Computed values

Formula  Symmetry  System  Theory  Remark  Result
4H-SiC(0001), with one H on each top Si atom  -  reaction Si-H* + Si2Cl6 → Si-Si(SiCl3)Cl2* + HCl (ligand exchange on a hydrogen-ended surface; SiCl3 = trichlorosilyl), 0.98 nm² cell  r2SCAN+rVV10  on the hexagonally stacked one of this polytype's two terraces  vibrational zero-point contribution to the energy barrier from the adsorbed state -0.14 eV; ΔE_ZPE of the TS, referenced to infinitely separated reactants -0.13 eV; zero-point correction to the adsorption energy of the unreacted molecule 0.01 eV; ZPE correction to the reaction energy from separated reactants to separated products -0.08 eV
wurtzite GaN with B on 16.7% of the cation sites  -  (0001) film at -2% biaxial strain, one quasi-random Ga40B8N48 cell, single domain  GGA-PBEsol  not checked against measurements  stress-form piezoelectric constant (e33) -0.16 C m⁻²; stress-form piezoelectric constant (e31) -0.63 C m⁻²; stress-form piezoelectric constant (e15) -0.37 C m⁻²; effective thin-film piezoelectric coefficient e31,f -0.59 C m⁻²
MoOCl adsorbed on Si-terminated tetragonal MoSi2(112)  -  -  detailed balance with unit sticking on RPBE//rev-vdW-DF2  the same calculation in rev-vdW-DF2 missed its lab check on binding energies  desorption rate constant at 200 °C, log10(k/s⁻¹) -29.0; desorption rate constant at 300 °C, log10(k/s⁻¹) -20.8; desorption rate constant at 400 °C, log10(k/s⁻¹) -15.0
gaseous TaHCl⁻  -  triplet, anion of: chlorohydridotantalum  ωB97X-D3(BJ)  a ground state's spin is unsure  harmonic wavenumber of normal mode 1 of 4 in order of increasing frequency 138 1/cm; harmonic wavenumber of normal mode 2 of 4 in order of increasing frequency 145 1/cm; harmonic wavenumber of normal mode 3 of 4 in order of increasing frequency 304 1/cm; harmonic wavenumber of normal mode 4 of 4 in order of increasing frequency 1561 1/cm
isolated neutral Si–As atom pair  -  lowest electronic state found, head-on collision, by centre-of-mass energy  scalar-relativistic CCSD(T)  not checked against measurements  r_min at 1 eV 1.648 angstrom; r_min at 3 eV 1.580 angstrom; r_min at 10 eV 1.431 angstrom; r_min at 30 eV 1.217 angstrom; r_min at 100 eV 0.931 angstrom; r_min at 300 eV 0.702 angstrom
Sc-substituted polar orthorhombic Hf0.5Zr0.5O2 with Sc on 6.25% of cation sites and 1.56% of the O sites vacant to compensate it  -  (111) film at +2% biaxial strain, one quasi-random Hf15Zr15Sc2O63 cell, single domain, axis 1 the long one and 3 along the polarization as counted from fluorite  r2SCAN+rVV10  not checked against measurements  piezoelectric strain coefficient d33,f of a clamped thin film, normal to the film plane 0.24 pm/V
surface reaction TaNCl3(ads) → TaCl3(ads) + N(ads) on ε-TaN(10-11) with N termination  -  -  r2SCAN+rVV10//rev-vdW-DF2  the same calculation in rev-vdW-DF2 missed its lab check; the saddle is mainly another motion than the bond's breaking  reaction barrier measured from the adsorbed reactant 1.85 eV
Co  No. 194  mode I cleavage on (0001), cut between atomic planes 1.98 Å apart  GGA-PBEsol  -  cleavage stress σ at an opening of 0.15 Å (unrelaxed) 21.1 GPa; cleavage stress σ at an opening of 0.3 Å (unrelaxed) 31.4 GPa; cleavage stress σ at an opening of 0.45 Å (unrelaxed) 35.7 GPa; cleavage stress σ at an opening of 0.54 Å (unrelaxed) 36.3 GPa; cleavage stress σ at an opening of 0.6 Å (unrelaxed) 36.1 GPa; cleavage stress σ at an opening of 0.8 Å (unrelaxed) 32.9 GPa
Y-substituted wurtzite Al0.75Sc0.25N (16.7% cation-site substitution)  -  (0001) film at -2% biaxial strain, one quasi-random Al28Sc12Y8N48 cell  r2SCAN+rVV10  -  effective coordination number of N 3.6; average bond distance of N to its bonded neighbors 1.958 angstrom
V_O defect in amorphous Ga-Zn oxide, Ga/Zn = 2/1  -  168-atom sample no. 6  HSE06 + transition-state theory with r2SCAN prefactors  a learned potential made the glass; not checked against measurements  E_a of defect diffusion in charge state +2, 100–400 °C 1.12 eV; log₁₀(D₀ / cm² s⁻¹) for charge state +2, 100–400 °C -1.6
rutile TiO2 with 4 Al_Ti and 2 V_O per 12-f.u. cell  -  one quasi-random cell, stress-free, space group Pm, the ideal rutile cell's axes a ≤ b  PBEsol on r2SCAN+rVV10 geometries  this method missed its lab check  ε_∞ along a 5.34; b-axis optical permittivity 5.34; high-frequency dielectric constant along c 6.05
gas-phase dissociative electron attachment e⁻ + GaEtCl2 → GaCl2⁻ + C2H5  -  -  ωB97M-V//ωB97X-D3(BJ)  not checked against measurements  minimum energy thermochemically required for the reaction at 0 K -0.09 eV
the gas-phase dissociative ionization e⁻ + NiOI → NiI⁺ + O + 2 e⁻  -  -  PBE0-D3(BJ)//ωB97X-D3(BJ)  not checked against measurements; a ground state's spin is unsure  minimum energy thermochemically required for the reaction at 0 K 11.65 eV
bare, unpassivated (100) TiN  -  C atom (bonded to 3 H and N; one of 6 alike) of intact adsorbed SiH(NMe2)3, coverage 0.86 per nm²  r2SCAN ΔSCF on r2SCAN+rVV10 geometries  its lab check passed, but had no case like this; the hole is probably overscreened in this small cell  C 1s binding energy (referenced to the Fermi level, calibrated to one measured line) 286.65 eV
clean Si(001)-2×1  -  reaction SiH4(g) → SiH3* + H* (dissociative adsorption) at neighbouring atoms of two dimers in one row (bare Si and bare Si), 2.36 nm² cell  transition-state theory on r2SCAN+rVV10  this method missed its lab check on barriers; a state with two lone dangling bonds may have a lower, spin-polarized form  log10 of the rate in s⁻¹ per unoccupied site for gas-phase reactant at 1 Torr crossing the barrier at 400 °C 2.8; log10 of the rate in s⁻¹ per unoccupied site for gas-phase reactant at 1 Torr crossing the barrier at 600 °C 2.9; log10 of the rate in s⁻¹ per unoccupied site for gas-phase reactant at 1 Torr crossing the barrier at 800 °C 3.0; log10 of the rate in s⁻¹ per unoccupied site for gas-phase reactant at 1 Torr crossing the barrier at 1000 °C 3.1; lg(k/s⁻¹), adsorbed state → TS, at 400 °C 9.6; lg(k/s⁻¹), adsorbed state → TS, at 600 °C 10.2
the aqueous conversion of [Sr(NH2OH)(H2O)7]²⁺ (dodecahedral, singlet, ligand bound by 1 amine N, protonated at O on N) to [Sr(NH2OH)(H2O)7]²⁺ (dodecahedral, singlet, ligand bound by 1 O on NH, protonated at coordinated O on N)  -  ligand, in any protonation state: hydroxylamine  ωB97M-V/SMD//B3LYP-D4 with 12 explicit outer waters and a learned potential's vibrations  not checked against measurements; unsure by about 10 kJ/mol  standard Gibbs energy change at 25 °C 12.0 kJ mol⁻¹